Calculated properties

r2SCAN predicts that FeSiY (No. 62) has a bulk modulus of 93 GPa.
r2SCAN gives MnN2Ti (No. 33) a bulk modulus of 150 GPa.
r²SCAN+U predicts that CaCu3HfTc3O12 (P1) has a bulk modulus of 137 GPa.
r2SCAN gives Ge3Nb2Zr3 (No. 63) a bulk modulus of 147 GPa.
r2SCAN gives titanium arsenide (No. 194) a bulk modulus of 127 GPa.
r2SCAN predicts that VPd3S (Cc) has a bulk modulus of 140 GPa.
r²SCAN+U gives copper metasilicate (No. 14) a bulk modulus of 91 GPa.
r²SCAN+rVV10 predicts that HgPd3Te4 (No. 164) has a bulk modulus of 56 GPa.
r2SCAN predicts that CrN2W (No. 164) has a bulk modulus of 330 GPa.
r²SCAN+rVV10 predicts that CuMnRhO4 (Imma) has a bulk modulus of 186 GPa.
r²SCAN+U predicts that MnO4Te (No. 109) has a bulk modulus of 171 GPa.
r2SCAN gives LuPtIn (P-62m) a bulk modulus of 116 GPa.